Q: What does r2SCAN give for Rb6CdO4 [P63mc]?
A: The magnetic moment per atom is 0.00 μ_B/atom.

Q: What does r2SCAN give for ScHfON [P4/mmm, #123]?
A: The magnetic moment per atom is 0.00 μ_B/atom.

Q: What does r2SCAN give for ThNi₅H [P3m1, #156] (remark: the magnetic order is undecided)?
A: The magnetic moment per atom is 0.06 μ_B/atom.

Task: estimate the r2SCAN result for K2UZrO6 [Fm-3m].
Answer: magnetic moment per atom 0.00 μ_B/atom

Task: estimate the r2SCAN result for NaGaS₂ [C2/c, #15].
Answer: magnetic moment per atom 0.00 μ_B/atom

Task: estimate the r²SCAN+rVV10 result for KSrNi4As4 [Cmmm].
Answer: magnetic moment per atom 0.00 μ_B/atom

Task: estimate the r²SCAN+rVV10 result for LuThSb2Te2 [P4mm].
Answer: magnetic moment per atom 0.00 μ_B/atom

Task: estimate the r2SCAN result for Ba2CaHg2 [I4/mmm].
Answer: magnetic moment per atom 0.00 μ_B/atom

Q: What does r²SCAN+rVV10 give for BaSi₆ [C2/m, #12]?
A: The magnetic moment per atom is 0.00 μ_B/atom.

Q: What does r²SCAN+rVV10 give for Ag2Mo2O7 [P21/c]?
A: The magnetic moment per atom is 0.00 μ_B/atom.

Task: estimate the vdW-DF3-opt2 result for LiBiOTe [P3m1].
Answer: magnetic moment per atom 0.00 μ_B/atom

Task: estimate the r2SCAN result for ThRu₃C [Pm3̄m, #221].
Answer: magnetic moment per atom 0.00 μ_B/atom

Task: estimate the r2SCAN result for Ti3PtBe3Si2 [P-62m].
Answer: magnetic moment per atom 0.10 μ_B/atom

Q: What does r²SCAN+rVV10 give for TlSe-type KInS₂?
A: The magnetic moment per atom is 0.00 μ_B/atom.

Q: What does rev-vdW-DF2 give for SnGeO3 [R-3]?
A: The magnetic moment per atom is 0.00 μ_B/atom.

Task: estimate the r2SCAN result for Nb₆ZnTe [Pm3̄, #200].
Answer: magnetic moment per atom 0.00 μ_B/atom

Q: What does PBE give for Os2HfSn [Fm-3m]?
A: The magnetic moment per atom is 0.00 μ_B/atom.

Task: estimate the r²SCAN+rVV10 result for B2 thallium bromide.
Answer: magnetic moment per atom 0.00 μ_B/atom

Q: What does r2SCAN give for LiMoO₂ [P1̄, #2]?
A: The magnetic moment per atom is 0.00 μ_B/atom.

Q: What does optB86b-vdW give for KSnN [P63mc]?
A: The magnetic moment per atom is 0.00 μ_B/atom.

Q: What does r²SCAN+rVV10 give for CsNbS3 [Cmc21]?
A: The magnetic moment per atom is 0.00 μ_B/atom.

Task: estimate the HSE06 result for RbCuZrTe3 [Cmc21].
Answer: magnetic moment per atom 0.00 μ_B/atom

Q: What does r2SCAN give for molybdenum triboride [R3̄m, #166]?
A: The magnetic moment per atom is 0.00 μ_B/atom.

Task: estimate the r2SCAN result for NaCu₂VO₄ [I4̄2m, #121].
Answer: magnetic moment per atom 0.00 μ_B/atom

Task: estimate the r2SCAN result for (HF)(NF₃) [Cmc2₁, #36].
Answer: magnetic moment per atom 0.00 μ_B/atom

Q: What does PBEsol give for Pt₄SiH₂ [P4/mmm, #123]?
A: The magnetic moment per atom is 0.00 μ_B/atom.

Task: estimate the r2SCAN result for YAuPb [F4̄3m, #216].
Answer: magnetic moment per atom 0.00 μ_B/atom

Q: What does r²SCAN+rVV10 give for cadmium tin arsenide [R3̄m, #166]?
A: The magnetic moment per atom is 0.00 μ_B/atom.

Q: What does r²SCAN+rVV10 give for alpha-lanthanum disulfide?
A: The magnetic moment per atom is 0.00 μ_B/atom.

Task: estimate the r2SCAN result for SrMgBeSb₂ [P3m1, #156].
Answer: magnetic moment per atom 0.00 μ_B/atom

Q: What does r2SCAN give for LiBi(CO₃)₂ [Pmn2₁, #31]?
A: The magnetic moment per atom is 0.00 μ_B/atom.

Task: estimate the PBEsol result for Zr₈Nb₂Sb₇ [P3̄1m, #162].
Answer: magnetic moment per atom 0.00 μ_B/atom